| crystal | space group | system | method | result |
|---|---|---|---|---|
| Mg2Ta2O7 | Fd-3m | - | DFT (r2SCAN) | lowest optical phonon at the zone centre (negative if imaginary) -128.1 cm⁻¹; mean electronic relative permittivity 4.535; long-wavelength refractive index (mean over directions) 2.130; birefringence (extraordinary less ordinary index) 0.000 |
| ZrPtZn | Cmcm | - | HSE03 | lowest optical phonon at the zone centre (negative if imaginary) 69.17 cm⁻¹ |
| thallium cobalt trichloride | P63/mmc | biaxially strained by -2.4% in the (10-10) plane, cell otherwise fixed | DFT-PBEsol | lowest optical phonon at the zone centre (negative if imaginary) -146.5 cm⁻¹ |
| Ti3Mn | Immm | at 3 GPa | PET-OMAD-S (machine-learned potential) | lowest optical phonon at the zone centre (negative if imaginary) 161.9 cm⁻¹ |